First-principles data

DFT (r2SCAN) run on Ag1 C2 O6 Sc1 [C2/c, #15] finished: phonon free energy at 50 K = 100 meV/atom, phonon free energy at 100 K = 98 meV/atom, phonon free energy at 200 K = 87 meV/atom, phonon free energy at 298 K = 70 meV/atom, phonon free energy at 600 K = -12 meV/atom, phonon free energy at 1000 K = -171 meV/atom
HSE06 with spin–orbit coupling run on As2 Ge1 Se4 [R3̄m, #166] finished: Seebeck coefficient along a at zero doping and T = 600 K = -213 μV K⁻¹, Seebeck coefficient along a at zero doping and T = 900 K = -140 μV K⁻¹, undoped thermopower at 600 K with ∇T along c = 487 μV K⁻¹, undoped thermopower at 900 K with ∇T along c = 278 μV K⁻¹
r2SCAN with spin–orbit coupling run on BaSr2Hf2O7 [I4/mmm], electrons finished: peak relaxation-time-normalized power factor at 300 K = 5.5 ×10¹⁰ W/(m K² s), peak relaxation-time-normalized power factor at 600 K = 13 ×10¹⁰ W/(m K² s), peak relaxation-time-normalized power factor at 900 K = 25 ×10¹⁰ W/(m K² s)
DFT (r2SCAN) run on Er1 Na1 S2 [R3̄m, #166], at T = 300 K finished: median mean free path of heat-carrying phonons = 20 nm, median group speed of heat-conducting phonon modes = 2.3 km s⁻¹, median τph (heat carriers) = 9.2 ps